DFT (r2SCAN) gives TiNi9Si2 (P4/mmm) a density of 8.16 g/cm³, an energy above competing phases of 6 meV/atom, a cohesive energy of 5.10 eV/atom and a states at Fermi level of 0.40 per eV per atom.
r2SCAN+rVV10 gives WSb2F (C2/m) a density of 8.24 g/cm³, an energy above competing phases of 91 meV/atom, a cohesive energy of 4.47 eV/atom and a states at Fermi level of 0.42 per eV per atom.